Computed values

H interstitial in an amorphous In-Ge mixed oxide (In:Ge = 5:1 by moles of metal), q = -1, H–In = 1.81 and 2.09 Å, nearest O at 2.42 Å from H / r2SCAN (remark: a learned potential made the glass; this method's wavenumbers just missed their lab check) / highest hydrogen mode frequency, harmonic 1494 cm-1 / Bader charge on H -0.42 e
amorphous indium tungsten zinc oxide (In:W:Zn = 3:1:2 in atomic ratio) with interstitial hydrogen, one H–Zn bond (1.70 Å) and one H–In bond (1.77 Å), first O neighbour of H at 2.63 Å, defect in the -1 charge state / r2SCAN (remark: a learned potential made the glass; this method's wavenumbers just missed their lab check) / highest hydrogen mode frequency, harmonic 1794 cm-1 / Bader charge on H -0.38 e
H interstitial in an amorphous In-Hf mixed oxide (In:Hf = 5:1 by moles of metal), charge state q = -1, hydrogen forming 1.83 and 1.86 Å bonds to In and a bond of 2.28 Å to Hf, with its nearest O at 2.39 Å / r2SCAN (remark: a learned potential made the glass; this method's wavenumbers just missed their lab check) / highest hydrogen mode frequency, harmonic 1771 cm-1 / Bader charge on H -0.49 e
interstitial H in amorphous In-Mg oxide (In:Mg = 5:1), charge -1, with H bonded to In at 1.75 Å, In at 2.31 Å, and 2.45 Å from the nearest O / r2SCAN (remark: a learned potential made the glass; this method's wavenumbers just missed their lab check) / highest hydrogen mode frequency, harmonic 1710 cm-1 / Bader charge on H -0.41 e
O vacancy occupied by a single H atom in amorphous In-Al-Zn-O (In:Al:Zn = 3:1:2), q = -1, H–In = 1.86 and 2.16 Å, nearest O at 2.42 Å from H / r2SCAN (remark: a learned potential made the glass; this method's wavenumbers just missed their lab check) / highest hydrogen mode frequency, harmonic 1368 cm-1 / Bader charge on H -0.54 e
O vacancy occupied by a single H atom in amorphous In-Ga-Mg-O (In:Ga:Mg = 1:1:1), q = +1, H–In = 1.79 and 1.97 Å, nearest O at 2.51 Å from H / r2SCAN (remark: a learned potential made the glass; this method's wavenumbers just missed their lab check) / highest hydrogen mode frequency, harmonic 1623 cm-1 / Bader charge on H -0.43 e
H interstitial in an amorphous In-Ta mixed oxide (In:Ta = 5:1 by moles of metal), q = -1, H–In = 1.96 and 2.01 Å, nearest O at 2.56 Å from H / r2SCAN (remark: a learned potential made the glass; this method's wavenumbers just missed their lab check) / highest hydrogen mode frequency, harmonic 1272 cm-1 / Bader charge on H -0.47 e
an O vacancy holding one H in amorphous In-Sb oxide (In:Sb = 5:1), charge +1, with H bonded to Sb at 1.82 Å, In at 2.20 Å, In at 2.25 Å, and 2.51 Å from the nearest O / r2SCAN (remark: a learned potential made the glass; this method's wavenumbers just missed their lab check) / highest hydrogen mode frequency, harmonic 1492 cm-1 / Bader charge on H -0.46 e
O vacancy occupied by a single H atom in amorphous In-Sn-Zn-O (In:Sn:Zn = 4:1:1), charge +1, with H bonded to Sn at 2.01 Å, In at 2.10 Å, Sn at 2.18 Å, and 2.59 Å from the nearest O / r2SCAN (remark: a learned potential made the glass; this method's wavenumbers just missed their lab check) / highest hydrogen mode frequency, harmonic 1115 cm-1 / Bader charge on H -0.50 e
amorphous indium hafnium zinc oxide (In:Hf:Zn = 3:1:2 in atomic ratio) with interstitial hydrogen, one H–Zn bond (1.64 Å) and one H–In bond (1.94 Å), first O neighbour of H at 2.73 Å, defect in the -1 charge state / r2SCAN (remark: a learned potential made the glass; this method's wavenumbers just missed their lab check) / highest hydrogen mode frequency, harmonic 1634 cm-1 / Bader charge on H -0.47 e